Calculations on RhSn4 in I41/acd with r²SCAN yield a V/N of 23.3 Å^3/atom. Calculations on Be2SiCN4 in I-4, no. 82 with GGA-PBEsol yield a V/N of 7.2 Å^3/atom. Calculations on ScNiPt3Au in R3m, no. 160 with r2SCAN+rVV10 yield a V/N of 15.8 Å^3/atom. With r²SCAN, we obtain for HgAuCu4Sb2S8 in Amm2, no. 38 a V/N of 21.3 Å^3/atom.